Calculated properties

Task: estimate the r²SCAN result for PdPtAu4 (Amm2).
Answer: calculated energy gap 0.00 eV

Task: estimate the r²SCAN+U result for Co5O8Rh (No. 166).
Answer: separation of the two highest valence bands in the VBM spin channel 0.00 eV

Task: estimate the r²SCAN result for PaSbH2 (R-3m).
Answer: energy spacing of the two uppermost valence bands 0.00 eV

Q: What does r²SCAN give for CaIrO6Y2 (No. 14)?
A: The single-crystal elastic constant C44 is 31.0 GPa, the single-crystal elastic constant C55 is 35.3 GPa, the single-crystal elastic constant C66 is 63.1 GPa, the single-crystal elastic constant C15 is 2.7 GPa, the single-crystal elastic constant C25 is -25.6 GPa and the single-crystal elastic constant C35 is -6.2 GPa.